Calculated properties

Task: estimate the r2SCAN meta-GGA result for In substituting for Ge (site 1 of 2) in 4H-Ge (P63/mmc) (12.5% In).
Answer: cell length a 4.024 Å, unit-cell edge length c 13.75 Å, ⟨dNN⟩ (dopant site, 4-fold coordination) 2.640 Å and relative change in volume per atom 5.710 %